Computed values

According to r2SCAN+rVV10, ordered Sn0.25Ge0.75Br2 (space group R-3m) has an electron mass (in the ab plane) of 0.31 m_e and an electron mass (along c) of 1.9 m_e.